First-principles data

We ran r²SCAN + spin-orbit coupling on cubic CaAuBi (remark: The undoped crystal's own electrons and holes change the coefficient by 10 μV/K or more up to 10²⁰ per cm³ at 300 K, up to 10²⁰ at 600 K and up to 10²⁰ at 900 K, and the second set's often at heavier doping and lower temperature too. Those values, of which some even have their sign reversed, hang on the overlap, and on giving electrons and holes the same relaxation time. r2SCAN can close a real gap. HSE06 gives these bands no gap) and found that its undoped carriers of each sign (300 K) is 2.4e+20 per cm³, its undoped carriers of each sign (600 K) is 2.6e+20 per cm³ and its undoped carriers of each sign (900 K) is 2.9e+20 per cm³.

When BaPd₂Si₂ (Cmcm) is calculated with r²SCAN, the resistivity at 300 K (a) is 32 μΩ cm, the resistivity at 300 K (b) is 28 μΩ cm and the resistivity at 300 K (c) is 31 μΩ cm.

We ran r²SCAN on Ca₂ZnHfS₅ (Cmc2₁) and found that its highest phonon frequency is 365 cm-1, its highest longitudinal phonon frequency at gamma is 363 cm-1, its mean phonon frequency is 196 cm-1, its Debye temperature of the mean phonon frequency is 376 K, its widest phonon gap is 0 cm-1 and its zero point energy is 36.5 meV/atom.

We ran r²SCAN + spin-orbit coupling on electrons in delafossite CuRhO2 (R-3m) (remark: The undoped crystal's own electrons and holes change the coefficient by 10 μV/K or more up to 10¹⁹ per cm³ at 900 K, and the second set's often at heavier doping and lower temperature too. Those values hang on the gap, and on giving electrons and holes the same relaxation time. r2SCAN usually makes a gap too narrow. HSE06 gives these bands a gap of 2.26 eV) and found that its Seebeck coefficient at 900 K (doping 1e+18 per cm³) is -489 μV/K, its Seebeck coefficient at 900 K (doping 1e+19 per cm³) is -523 μV/K, its Seebeck coefficient at 900 K (doping 1e+20 per cm³) is -337 μV/K and its Seebeck coefficient at 900 K (doping 1e+21 per cm³) is -156 μV/K.